First-principles data

Formula, Space group, Functional, Result
Na3LiPu2O6, C2/m, HSE06, theoretical smallest valence-to-conduction band separation at the same k-point 2.98 eV
PtMnTi2Sb2, #160, r2SCAN, imaginary part of the interband dielectric function at 0.5 eV 6.6; imaginary part of the interband dielectric function at 0.75 eV 7.2; imaginary part of the interband dielectric function at 1 eV 9.9; imaginary part of the interband dielectric function at 1.25 eV 11; imaginary part of the interband dielectric function at 1.5 eV 9.9; imaginary part of the interband dielectric function at 2 eV 15
Ni(NH3)4(SCN)2, C2/m, r2SCAN+rVV10, average Bader volume of Ni 9.0 Å³; average Bader volume of C 11.1 Å³; average Bader volume of N 16.8 Å³; average Bader volume of H 3.9 Å³; average Bader volume of S 30.8 Å³
Rh9La2Ca, #166, r2SCAN, real part of the dielectric constant at a wavelength of 633 nm -8.5; imaginary part of the relative permittivity at 633 nm 28
La6RuI10, P-1, r2SCAN+rVV10, La 5d orbital occupancy per atom 2.0; La 5d-band center vs. VBM (occupied states) -2.86 eV; La 4f orbital occupancy per atom 0.2; La 4f-band center vs. VBM (occupied states) -2.55 eV; Ru 4d orbital occupancy per atom 7.1; Ru 4d-band center vs. VBM (occupied states) -2.18 eV
C4H5O3F3, #2, r2SCAN+rVV10 shifted to the HSE06 gap, refractive index n (λ → ∞) 1.49; electronic dielectric constant 2.23; refractive index n (λ = 589 nm) 1.50; long-wavelength birefringence 0.131; optical anisotropy Δn (589 nm) 0.136; Abbe number V_d 80
Ga8FeLu2, #123, r2SCAN, "relative change in magnetic moment per unit volumetric strain, (dM/M)/(dV/V) 1.80; bulk modulus −V(∂P/∂V) 82.4 GPa"
SnTi4GeN2, #187, r2SCAN, 3d-projected local density of states at the Fermi level per eV per titanium atom 1.05; 5s-projected local density of states at the Fermi level per eV per tin atom 0.045; 5p-projected local density of states at the Fermi level per eV per tin atom 0.18; 4s-projected local density of states at the Fermi level per eV per germanium atom 0.030; 4p-projected local density of states at the Fermi level per eV per germanium atom 0.23; 2p-projected local density of states at the Fermi level per eV per nitrogen atom 0.068
CuSrAs2O7, #14, r2SCAN+U, average volume per atom 13.6 Å3/atom
Ni6Hf3P5, #59, r2SCAN, first-neighbor distance r(Ni–P) 2.19 Å; first-neighbor distance r(Hf–P) 2.67 Å
NpNa2F8, #139, r2SCAN+U, average volume per atom 14.3 Å3/atom
Co2MnW, #123, r2SCAN, W 5d orbital occupancy per atom 5.1; band center ε_5d − E_F of occupied W states -3.18 eV; Mn 3d orbital occupancy per atom 5.6; band center ε_3d − E_F of occupied Mn states -2.76 eV; Co 3d orbital occupancy per atom 7.7; band center ε_3d − E_F of occupied Co states -2.77 eV
Ga2NbTi, #38, r2SCAN, color coordinate L* 75; redness (a*) 2; colour coordinate b* 2; metric chroma C*_ab 3
CuSrSi3, #107, r2SCAN, worst-axis resistivity scaling figure of merit ρ_0 × λ 69.6 ×10⁻¹⁶ Ω m²
Ni5Fe, #12, r2SCAN, single-crystal elastic constant C44 90.8 GPa; single-crystal elastic constant C55 91.2 GPa; single-crystal elastic constant C66 115 GPa; single-crystal elastic constant C15 41.8 GPa; single-crystal elastic constant C25 -43.5 GPa; single-crystal elastic constant C35 3.4 GPa
BiTi2Zr2Sb, #107, r2SCAN, bulk elastic modulus 113 GPa